We ran rev-vdW-DF2 on the surface step MoO₂Br₂* + H* → MoO₂Br* + HBr* on an Mo(110) slab carrying 10.7 preadsorbed H atoms per nm² (1.12 nm² cell) (remark: this method missed its lab check on clean surfaces' barriers; only an estimate, as no saddle converged; the clean surface's value is doubtful) and found that its E_TS(covered) − E_TS(clean), both relative to the gas phase is 1.82 eV.

We ran r2SCAN+rVV10//rev-vdW-DF2 on the reaction Rh(CH2CHCH2)3* + H* → Rh(CH2CHCH2)2* + CH3CHCH2* on Rh(111) precovered with 5.1 H per nm² (1.57 nm² cell) (remark: the same calculation in rev-vdW-DF2 missed its lab check on clean surfaces' barriers; a lower path, on which other bonds change too, may exist; only an estimate, as no saddle converged; the slab's lower magnetic state isn't used; the clean surface's cell may differ in width; the clean surface's value is doubtful) and found that its E_TS(covered) − E_TS(clean), both relative to the gas phase is 0.03 eV.

When the reaction AlH(CH3)2* → Al(CH3)2* + H* on Al/Ni-terminated NiAl(110) precovered with 8.5 CO per nm² (0.94 nm² cell) is calculated with RPBE//rev-vdW-DF2 (remark: it binds differently on the clean surface), the E_TS(covered) − E_TS(clean), both relative to the gas phase is 1.72 eV.

We ran optB88-vdW//rev-vdW-DF2 on the elementary step N₂H₄* → NH₂NH* + H* over Ru(0001) in the presence of 1.3 adsorbed PhEt molecules per nm² (1.59 nm² cell, PhEt: ethylbenzene) (remark: the same calculation in rev-vdW-DF2 missed its lab check on clean surfaces' barriers; the clean surface's cell may differ in width) and found that its E_TS(covered) − E_TS(clean), both relative to the gas phase is 0.36 eV.

We ran rev-vdW-DF2 on the reaction Cu(dmap)2* → Cu(dmap)* + dmap* on Al-terminated θ-CuAl2(001) precovered with 1.1 dmap per nm² (1.83 nm² cell, dmap: 1-dimethylamino-2-propoxide) (remark: this method missed its lab check on clean surfaces' barriers; the surface itself rearranges; it binds differently on the clean surface) and found that its E_TS(covered) − E_TS(clean), both relative to the gas phase is 0.45 eV.

We ran r2SCAN+rVV10//rev-vdW-DF2 on the reaction ScCl3* + Al* → ScCl2* + AlCl* on Al/Sc-terminated Al3Sc(111) precovered with 16.4 Al per nm² (1.16 nm² cell) (remark: the same calculation in rev-vdW-DF2 missed its lab check on clean surfaces' barriers; the surface itself rearranges; the layer rearranges into a lower form than its reference) and found that its E_TS(covered) − E_TS(clean), both relative to the gas phase is 0.75 eV.

We ran rev-vdW-DF2 on hydrogen loss from adsorbed N₂H₄ (N₂H₄* → NH₂NH* + H*) on the Ir(111) slab carrying 1.9 preadsorbed C5H4Me groups per nm² (1.61 nm² cell) (remark: this method missed its lab check on clean surfaces' barriers; the clean surface's cell may differ in width) and found that its E_TS(covered) − E_TS(clean), both relative to the gas phase is 0.53 eV.

We ran optB88-vdW//rev-vdW-DF2 on Si₃H₈* dissociation to SiH₃SiH₂SiH₂* + H* over Cl-precovered (10.3 nm⁻²), Si-terminated C54-TiSi₂(111) (1.36 nm² cell) (remark: the same calculation in rev-vdW-DF2 missed its lab check on clean surfaces' barriers; the layer has a lower arrangement that the search missed; the surface itself rearranges; counts from the reactant's rearranged layer; the top may be too high, as its layer is in a higher form than the reactant's; may include a further rebuilding of the surface; it binds differently on the clean surface) and found that its E_TS(covered) − E_TS(clean), both relative to the gas phase is 2.11 eV.

We ran RPBE//rev-vdW-DF2 on the dissociation of adsorbed NH₂ into adsorbed NH and H on N-covered, Si-terminated tetragonal MoSi₂(112) (9.7 N nm⁻²) (1.24 nm² cell) (remark: the layer has a lower arrangement that the search missed; the barrier may be too high, as the path starts above the reactants' lowest state; the surface itself rearranges; may include a further rebuilding of the surface; the barrier may be too low, as DFT didn't follow the whole path) and found that its E_TS(covered) − E_TS(clean), both relative to the gas phase is 0.10 eV.

We ran RPBE//rev-vdW-DF2 on the reaction HCO* → CH* + O* on Co/Si-terminated CoSi(100) precovered with 13.7 Si per nm² (1.17 nm² cell) (remark: the barrier may be far too high, as the path may not begin at the reactant's lowest pose; the clean surface's value is doubtful) and found that its E_TS(covered) − E_TS(clean), both relative to the gas phase is 0.05 eV.

We ran RPBE//rev-vdW-DF2 on the dissociation of SiH₃N(CH₃)₂* into SiH₂N(CH₃)₂* and H* on the Si-terminated CoSi₂(111) surface precovered with 16.1 Si atoms/nm² (1.12 nm² cell) (remark: the clean surface was searched harder than the layer; the clean surface's value is doubtful; it binds differently on the clean surface) and found that its E_TS(covered) − E_TS(clean), both relative to the gas phase is 0.28 eV.